Simulation summary

r²SCAN+D4 predicts that F$_{32}$H$_{16}$N$_{16}$O$_{48}$TaXe$_{15}$ (Cm) (remark: the magnetic order is undecided) has a net moment of 0.01 μB/atom.

r²SCAN+rVV10 predicts that SrZn2As2 (P-3m1) has a net moment of 0.00 μB/atom.

r2SCAN predicts that FeNi4Zn3 (P4/mmm) (remark: the magnetic order is undecided) has a net moment of 0.00 μB/atom.

HSE06+D3 gives BaCu2S2 (Pnma) a net moment of 0.00 μB/atom.

r2SCAN gives BaCa$_2$In$_6$O$_{12}$ (P$\bar{6}$) a net moment of 0.00 μB/atom.

r2SCAN predicts that Ba3SnO4 (Pmn21) has a net moment of 0.00 μB/atom.

r2SCAN predicts that Cu$_2$Rh (P$\bar{3}$m1) (remark: the magnetic order is undecided) has a net moment of 0.00 μB/atom.

r²SCAN+rVV10 predicts that Nb$_4$SiTe$_4$ (Pbam) has a net moment of 0.00 μB/atom.

r2SCAN gives Cd$_2$Ge$_2$Sr (I4/mmm) a net moment of 0.00 μB/atom.

r2SCAN gives half-Heusler AuSnY a net moment of 0.00 μB/atom.

r2SCAN predicts that Au2Ge (Cmmm) has a net moment of 0.00 μB/atom.

r2SCAN predicts that Gd$_2$Ni$_2$Zn (P4/mbm) has a net moment of 0.00 μB/atom.

HSE06 predicts that AgGaSe$_3$Zn (Cm) has a net moment of 0.00 μB/atom.

r²SCAN+U gives NiSeO3 (Pnma) a net moment of 0.00 μB/atom.

r²SCAN+rVV10 predicts that Ga$_2$GeSb$_2$Si (P3m1) has a net moment of 0.00 μB/atom.

r²SCANh predicts that CuGeNO (Pmc2$_1$) has a net moment of 0.00 μB/atom.